At the optB88-vdW//rev-vdW-DF2 level, the reaction cyclo[CCH(O)CHCHCH]* + O* → cyclo[CCCH(O)CHCH]* + OH* on Ru(10-15) (remark: not checked against measurements) shows a surface reaction energy ΔE, each adsorbate in its own cell of 0.30 eV.

At the rev-vdW-DF2 level, the reaction CHCN* → CH* + CN* on Ni(111) (remark: not checked against measurements) shows a surface reaction energy ΔE, each adsorbate in its own cell of -0.26 eV.

At the optB88-vdW//rev-vdW-DF2 level, the reaction (MeCp)* + O* → cyclo[C(CH2)CHCHCHCH]* + OH* on Ir(211) (remark: not checked against measurements) shows a surface reaction energy ΔE, each adsorbate in its own cell of -0.17 eV.

According to optB88-vdW//rev-vdW-DF2, CHCHCHC(ads) → CHCHC(ads) + CH(ads) on mixed-terminated (Al/Sc) Al3Sc(111) (remark: not checked against measurements) has a surface reaction energy ΔE, each adsorbate in its own cell of 0.51 eV.

At the r²SCAN+rVV10//rev-vdW-DF2 level, the surface step SiF3I(ads) → SiF2I(ads) + F(ads) on CsCl-structured RuSi(110) with mixed Ru/Si termination (remark: not checked against measurements) shows a surface reaction energy ΔE, each adsorbate in its own cell of -0.69 eV.

According to optB88-vdW//r²SCAN+rVV10, the reaction Mo(NMe2)4 → Mo(NMe2)3* + NMe2* (Mo(NMe2)4 = tetrakis(dimethylamido)molybdenum) at a full inhibitor layer of bis(dimethylamino)dimethylsilane (bound by SiMe2(NMe2)2 → SiC6H17N2* + ½ H2; 2.0 per nm²), less one molecule per cell, on bare Mo(110) (1.54 nm² cell) (remark: not checked against measurements; the inhibitors move aside, over an unknown barrier) has a reaction energy to the adsorbed products, relative to the separated reactants of -1.94 eV.

According to rev-vdW-DF2 on r²SCAN+rVV10 geometries, the reaction Si-N + H2 → Si-H + H-N of one molecule with one Si-N bond in silicon-rich a-SiN:H ([H] = 13 at.%, cell composition Si52N56H16) (mean over 3 typical bonds) (remark: the same calculation in r2SCAN+rVV10 missed its lab check on reaction energies; the glass is a bond-switching model; at some sites the attacked bond doesn't fully break) has a net reaction energy E_rxn (reference: molecule in vacuum and empty glass matrix, negative values favorable) of 1.12 eV.

According to optB88-vdW//rev-vdW-DF2, the surface dissociation step SiH3I* + * → SiH3* + I* on Si/Ti-terminated Ti5Si3(0001) (remark: not checked against measurements; the program warned about an electronic state; an adsorbate has partly split) has a surface reaction energy ΔE, each adsorbate in its own cell of -1.49 eV.